DFT results

## Si2ON2 [Cmc21], N on O's site
HSE06 hybrid DFT results
zero-phonon line (ZPL) for electron capture at q = 0: 4.46 eV
Franck-Condon shift dFC for capture of an electron by a center of charge 0: 1.09 eV
average phonon energy ⟨ħω⟩ for electron trapping at a defect of charge 0: 94 meV
Huang–Rhys factor (lower bound) for electron capture in the 0 charge state: 11.6
configuration-coordinate crossing-point barrier for electron capture by the 0 charge state: 2.60 eV
photoluminescence peak energy for radiative recombination of a conduction-band electron with the defect in charge state 0: 3.37 eV

## InCuGeSe4 [I-4, no. 82], neodymium substitutional on indium
r2SCAN+rVV10 with HSE06 band edges results
zero-phonon line for hole capture in charge state -2: 1.36 eV
lattice relaxation energy for hole capture by the -2 charge state: 0.38 eV
avg. phonon energy (h⁺ capture at q = -2): 14 meV
lower bound on the Huang–Rhys factor S for hole capture in charge state -2: 26.2
classical activation barrier to radiationless hole capture at a centre of charge -2: 0.65 eV
luminescence peak if a centre of charge -2 captures a hole radiatively: 0.99 eV